Computed values

Calculations on the reaction GeCl4(g) → GeCl3* + Cl* (dissociative adsorption) at the two atoms of one dimer (bare Si and bare Si) on H/Si(001)-(2×1), H-covered everywhere but the reaction site (surface cell area 2.36 nm²) with HSE06-D3(BJ)//r2SCAN+rVV10 (remark: not checked against measurements) yield an adsorption energy prior to reaction, negative for binding of -0.58 eV and a ΔE_rxn from the separated reactants to the product of -3.53 eV.